Calculated properties

Compound; Space group; Functional; Result
La3NiPt2In3; P-62m; PBEsol + SOC; "plasma energy 3.0 eV; root mean square Fermi speed 0.29 ×10⁶ m/s; states of both spins at Fermi level 0.94 per eV per atom; electron phonon coupling lambda 0.60; transport electron phonon coupling 0.64; phonon energy below which half of the transport coupling lies 11 meV"
Ta6RhIr; Pm-3; r2SCAN; "plasma energy 3.8 eV; root mean square Fermi speed 0.53 ×10⁶ m/s; coupling weighted logarithmic mean phonon energy 16 meV; coupling weighted root mean square phonon energy 17 meV; lambda times mean square phonon energy 71 meV²; phonon energy below which half of lambda lies 16 meV"